Simulation summary

SevenNet-0 (machine-learned potential) gives NbVPt3Zn (I4/mmm) a S-wave velocity of the polycrystalline material of 1.703 km/s and an elastic Debye temperature θ$_D$ of 230.4 K.

MACE-MPA-0 (machine-learned potential) predicts that Co$_4$HfNbSi$_4$ (#65) (+1.6% strain applied along the [100] axis) has an E$_{strained}$ − E$_{unstrained}$ of 2.685 meV per atom and a longitudinal stress in uniaxial tension (+) or compression (−) of 3.967 GPa.

DFT (PBEsol) gives NaAg$_3$Cl$_3$Br (#123) a bulk modulus K of 47 GPa.

HSE06 hybrid DFT gives Li$_2$GeSSe$_2$ (#36) a frequency of the lowest Γ-point optical mode (negative values denote imaginary frequencies) of 56.90 cm^-1.